Computed values

MnNiH4 [Cmmm] by DFT-PBE -> volume 6.9 Å³/atom
spinel-type Fe2AlO4, shear strain of +2.4% between the [001] and [110] directions by MACE-MPA-0 (machine-learned potential) -> energy relative to the unstrained cell -3.564 meV/atom, shear stress 0.278 GPa
InCu3O2 [Pmma], at a pressure of 8 GPa by DFT-r2SCAN -> theoretical band gap 0.00 eV
AgInS2 [P63/mmc] by DFT-PBEsol -> theoretical band gap 0.00 eV [lab value: AgInS2 (chalcopyrite, I-42d): band gap = 1.87 eV (300 K)]